First-principles data

With r2SCAN+rVV10, we obtain for α-cristobalite SiO2(101) with 4.9 Si-H per nm² and adsorbed SiCl4 (coverage 0.61 per nm², intact) a shortest nonbonded distance from Cl of the adsorbed species to Si of the substrate surface of 3.71 Å and a largest Δd(Si-Cl) on adsorption of 0.001 Å.